| formula | system | theory | DOS within ~0.2 eV of EF [states/eV per atom] | DOS spin polarization near EF [%] | maximum site-projected spin moment [Bohr magnetons] |
|---|---|---|---|---|---|
| AuPt2Fe | (11-20)-oriented film, about 8 Å thick, with Cu for the outermost Au | HSE06 hybrid DFT | 0.263 | -29.07 | 3.448 |